DFT results

- NO adlayer on the Ni/Si-terminated NiSi(111) surface, slab area 1.16 × 10⁻¹⁴ cm² per cell: optB88-vdW//rev-vdW-DF2 (remark: not checked against measurements; the surface itself rearranges; lies above a mixture of thinner and denser layers in rev-vdW-DF2) integral adsorption energy per adsorbate at 6.0 nm⁻² (negative if bound) -2.39 eV
- CO adsorbed on Co(0001), slab area 0.85 × 10⁻¹⁴ cm² per cell: r2SCAN+rVV10//rev-vdW-DF2 (remark: not checked against measurements; a forced packing, past saturation; its magnetic state may differ from rev-vdW-DF2's) integral adsorption energy per adsorbate at 15.3 nm⁻² (negative if bound) -1.23 eV
- NO adsorbed on Mo(110), slab area 1.12 × 10⁻¹⁴ cm² per cell: optB88-vdW//rev-vdW-DF2 integral adsorption energy per adsorbate at 14.3 nm⁻² (negative if bound) -2.60 eV, integral adsorption energy per adsorbate at 17.8 nm⁻² (negative if bound) -2.08 eV
- PF3* adlayer on hexagonal MoSi2(10-11) (Si termination), slab area 1.07 × 10⁻¹⁴ cm² per cell: rev-vdW-DF2 (remark: not checked against measurements) integral adsorption energy per adsorbate at 0.9 nm⁻² (negative if bound) -1.07 eV, integral adsorption energy per adsorbate at 1.9 nm⁻² (negative if bound) -1.01 eV, integral adsorption energy per adsorbate at 2.8 nm⁻² (negative if bound) -0.88 eV
- cyclohexa-1,3-diene on the Ru(0001) surface, 1.59 nm² cell, chd: 1,3-cyclohexadiene: r2SCAN+rVV10//rev-vdW-DF2 (remark: not checked against measurements; at best metastable in rev-vdW-DF2; a forced packing, past saturation) integral adsorption energy per adsorbate at 5.0 nm⁻² (negative if bound) -0.71 eV
- an adlayer of PF3 on Mo/N-terminated β-Mo2N(001), 1.08 nm² cell: RPBE//rev-vdW-DF2 (remark: not checked against measurements; a forced packing, past saturation) integral adsorption energy per adsorbate at 6.5 nm⁻² (negative if bound) 0.15 eV
- an adlayer of PF3 on Al/Co-terminated CoAl(110), 0.91 nm² cell: optB88-vdW//rev-vdW-DF2 (remark: not checked against measurements; at best metastable in rev-vdW-DF2; a forced packing, past saturation) integral adsorption energy per adsorbate at 7.7 nm⁻² (negative if bound) -0.34 eV
- PF3 adlayer on the Al/Ni-terminated NiAl(110) surface, slab area 0.94 × 10⁻¹⁴ cm² per cell: rev-vdW-DF2 (remark: not checked against measurements) integral adsorption energy per adsorbate at 1.1 nm⁻² (negative if bound) -1.03 eV, integral adsorption energy per adsorbate at 2.1 nm⁻² (negative if bound) -1.04 eV, integral adsorption energy per adsorbate at 3.2 nm⁻² (negative if bound) -1.04 eV, integral adsorption energy per adsorbate at 4.3 nm⁻² (negative if bound) -1.04 eV, integral adsorption energy per adsorbate at 5.3 nm⁻² (negative if bound) -0.81 eV
- tungsten (110) substrate carrying an adsorbed layer of atomic zinc, slab area 1.14 × 10⁻¹⁴ cm² per cell: RPBE//rev-vdW-DF2 (remark: not checked against measurements; at best metastable in rev-vdW-DF2; lies above a mixture of thinner and denser layers in rev-vdW-DF2) integral adsorption energy per adsorbate at 14.9 nm⁻² (negative if bound) -1.25 eV
- an adlayer of NO on Ir(211), 1.09 nm² cell: RPBE//rev-vdW-DF2 integral adsorption energy per adsorbate at 0.9 nm⁻² (negative if bound) -2.52 eV, integral adsorption energy per adsorbate at 3.7 nm⁻² (negative if bound) -2.41 eV, integral adsorption energy per adsorbate at 5.5 nm⁻² (negative if bound) -2.10 eV, integral adsorption energy per adsorbate at 7.3 nm⁻² (negative if bound) -1.94 eV, integral adsorption energy per adsorbate at 9.1 nm⁻² (negative if bound) -1.81 eV, integral adsorption energy per adsorbate at 11.0 nm⁻² (negative if bound) -1.66 eV
- CH3 adlayer on the Co/Si-terminated CoSi2(110) surface, slab area 1.21 × 10⁻¹⁴ cm² per cell: r2SCAN+rVV10//rev-vdW-DF2 (remark: not checked against measurements; a forced packing, past saturation) integral adsorption energy per adsorbate at 13.2 nm⁻² (negative if bound) -1.31 eV
- surface-bound CO on the Ni-terminated (100) plane of delta-phase Ni2Si (unit-cell axes b < a < c), slab area 1.05 × 10⁻¹⁴ cm² per cell: r2SCAN+rVV10//rev-vdW-DF2 (remark: not checked against measurements) integral adsorption energy per adsorbate at 1.0 nm⁻² (negative if bound) -2.01 eV, integral adsorption energy per adsorbate at 3.8 nm⁻² (negative if bound) -2.06 eV, integral adsorption energy per adsorbate at 5.7 nm⁻² (negative if bound) -1.89 eV, integral adsorption energy per adsorbate at 7.6 nm⁻² (negative if bound) -1.82 eV, integral adsorption energy per adsorbate at 8.6 nm⁻² (negative if bound) -1.66 eV, integral adsorption energy per adsorbate at 9.6 nm⁻² (negative if bound) -1.53 eV
- C6H6 adlayer on the N/Ti-terminated TiN(100) surface, slab area 1.07 × 10⁻¹⁴ cm² per cell: optB88-vdW//rev-vdW-DF2 (remark: not checked against measurements) integral adsorption energy per adsorbate at 0.9 nm⁻² (negative if bound) -0.77 eV, integral adsorption energy per adsorbate at 1.9 nm⁻² (negative if bound) -0.79 eV, integral adsorption energy per adsorbate at 2.8 nm⁻² (negative if bound) -0.81 eV
- adlayer of dmbd on Ru/Si-terminated CsCl-type RuSi(110), 1.7 nm² cell, dmbd: 2,3-dimethylbutadiene: rev-vdW-DF2 (remark: not checked against measurements; a forced packing, past saturation) integral adsorption energy per adsorbate at 2.9 nm⁻² (negative if bound) -0.70 eV, integral adsorption energy per adsorbate at 4.1 nm⁻² (negative if bound) -0.09 eV
- CO adsorbed on Rh(211), slab area 1.07 × 10⁻¹⁴ cm² per cell: RPBE//rev-vdW-DF2 (remark: a forced packing, past saturation) integral adsorption energy per adsorbate at 16.9 nm⁻² (negative if bound) -0.57 eV
- adsorbate layer of CO on Al3Ti(110) with Al termination, slab area 1.4 × 10⁻¹⁴ cm² per cell: RPBE//rev-vdW-DF2 (remark: not checked against measurements; the surface itself rearranges; at best metastable in rev-vdW-DF2) integral adsorption energy per adsorbate at 10.7 nm⁻² (negative if bound) -0.32 eV, integral adsorption energy per adsorbate at 12.9 nm⁻² (negative if bound) -0.22 eV
- PF3 adlayer on the Al/Rh-terminated RhAl(110) surface, slab area 1.01 × 10⁻¹⁴ cm² per cell: RPBE//rev-vdW-DF2 (remark: not checked against measurements; a forced packing, past saturation) integral adsorption energy per adsorbate at 6.9 nm⁻² (negative if bound) 0.39 eV, integral adsorption energy per adsorbate at 7.9 nm⁻² (negative if bound) 1.24 eV
- CH3 adsorbed on Si-terminated tetragonal WSi2(112), slab area 1.24 × 10⁻¹⁴ cm² per cell: r2SCAN+rVV10//rev-vdW-DF2 (remark: not checked against measurements; the surface itself rearranges) integral adsorption energy per adsorbate at 6.4 nm⁻² (negative if bound) -2.38 eV, integral adsorption energy per adsorbate at 8.0 nm⁻² (negative if bound) -2.16 eV, integral adsorption energy per adsorbate at 9.6 nm⁻² (negative if bound) -1.98 eV
- an adlayer of P(CH3)3 on Cu(111), 0.9 nm² cell: RPBE//rev-vdW-DF2 integral adsorption energy per adsorbate at 1.1 nm⁻² (negative if bound) -0.49 eV, integral adsorption energy per adsorbate at 2.2 nm⁻² (negative if bound) -0.22 eV, integral adsorption energy per adsorbate at 3.3 nm⁻² (negative if bound) 0.23 eV
- adsorbate layer of NH3 on RuAl(100) with Al termination, slab area 1.07 × 10⁻¹⁴ cm² per cell: r2SCAN+rVV10//rev-vdW-DF2 (remark: not checked against measurements) integral adsorption energy per adsorbate at 0.9 nm⁻² (negative if bound) -1.00 eV, integral adsorption energy per adsorbate at 3.7 nm⁻² (negative if bound) -0.83 eV
- AlF adlayer on the Al-terminated γ-TiAl(110) surface, slab area 1.37 × 10⁻¹⁴ cm² per cell: rev-vdW-DF2 (remark: not checked against measurements) integral adsorption energy per adsorbate at 0.7 nm⁻² (negative if bound) -2.10 eV, integral adsorption energy per adsorbate at 2.2 nm⁻² (negative if bound) -2.05 eV, integral adsorption energy per adsorbate at 4.4 nm⁻² (negative if bound) -2.08 eV, integral adsorption energy per adsorbate at 8.8 nm⁻² (negative if bound) -2.07 eV, integral adsorption energy per adsorbate at 9.5 nm⁻² (negative if bound) -2.06 eV
- an adlayer of CO on Si-terminated TiSi(210) (axes b < c < a), 0.97 nm² cell: r2SCAN+rVV10//rev-vdW-DF2 (remark: not checked against measurements; a forced packing, past saturation) integral adsorption energy per adsorbate at 14.4 nm⁻² (negative if bound) -0.81 eV
- AlF adlayer on the Al/Ir-terminated IrAl(110) surface, slab area 1.02 × 10⁻¹⁴ cm² per cell: rev-vdW-DF2 (remark: not checked against measurements; the surface itself rearranges; at best metastable in rev-vdW-DF2) integral adsorption energy per adsorbate at 12.7 nm⁻² (negative if bound) -2.41 eV
- CO adlayer on the Hf/N-terminated HfN(100) surface, slab area 1.03 × 10⁻¹⁴ cm² per cell: optB88-vdW//rev-vdW-DF2 (remark: not checked against measurements; the surface itself rearranges; at best metastable in rev-vdW-DF2; a forced packing, past saturation; the program warned about an electronic state) integral adsorption energy per adsorbate at 15.6 nm⁻² (negative if bound) -0.61 eV